bare monoclinic HfO2(001), etch step (*Cl)3(*O)(*OH)HfCl → the surface without it + HfCl4(g) (HfCl4 leaving; once the site has reacted with 4 HCl), 1.06 nm² cell / RPBE//r2SCAN+rVV10 (remark: not checked against measurements; the surface is metastable, as it has a lower form) / reaction energy including product desorption -1.47 eV / product desorption energy 0.72 eV